Computed values

- Ga-Zn-O in the amorphous phase (Ga:Zn at. ratio 1:5), Ga atom (bonded to 4 O at 1.83 to 1.91 Å), quenched sample no. 4, free of defects: r²SCAN with semicore states (remark: such values missed their lab check; a learned potential made the glass) gallium-71 quadrupolar coupling C_Q 17.7 MHz
- In-Ga-O in the amorphous phase (In:Ga at. ratio 1:2), Ga atom (bonded to 5 O; to 6 O without the defect; 2.31 Å from the defect) at an O vacancy (charge 0; the missing O was bonded to 3 Ga; nearest metals Ga at 1.6 Å, Ga at 1.7 Å, Ga at 2.3 Å, Ga at 2.9 Å and Ga at 3.1 Å): HSE06 on r²SCAN geometries (remark: such values missed their lab check; a learned potential made the glass) gallium-71 quadrupolar coupling C_Q -16.7 MHz